First-principles data

With r2SCAN, we obtain for WMoAl2 (No. 99) a density of states within about 0.2 eV of the Fermi level of 0.421 states/eV per atom and a mean Fermi velocity of 5.019 10⁵ m/s.

With r2SCAN, we obtain for Co5Cu (No. 187) a density of states within about 0.2 eV of the Fermi level of 0.796 states/eV per atom, a spin polarisation near the Fermi level of -66.75 % and a largest spin moment on one atom of 1.909 μB.

With BLYP, we obtain for SrRhCoSi2 (100) (No. 119) (8.0 Å film) a density of states within about 0.2 eV of the Fermi level of 0.536 states/eV per atom.

Calculations on the (100) surface of WPtNi (I4mm) (6.8 Å film) with vdW-DF-cx yield a density of states within about 0.2 eV of the Fermi level of 0.906 states/eV per atom, a spin polarisation near the Fermi level of -9.64 % and a largest spin moment on one atom of 0.400 μB.

With HSE12, we obtain for the (10-10) surface of LaCu3Ge2 (P63/mmc) (3.5 Å film) (remark: doubtful) a density of states within about 0.2 eV of the Fermi level of 0.307 states/eV per atom.

Calculations on V2Pt (No. 69) with optB88-vdW yield a density of states within about 0.2 eV of the Fermi level of 1.199 states/eV per atom and a mean Fermi velocity of 2.891 10⁵ m/s.

With r2SCAN, we obtain for a film, in (010) orientation, of AgIn5 (about 13 Å thick, with Pb for the outermost In) (remark: doubtful) a density of states within about 0.2 eV of the Fermi level of 0.458 states/eV per atom.

With r2SCAN, we obtain for Sc5GaTe4 (I4/m) a density of states within about 0.2 eV of the Fermi level of 0.491 states/eV per atom.